## Sc5GaS4(001) slab (I4/m)
r2SCAN meta-GGA results
WF: 3.2 eV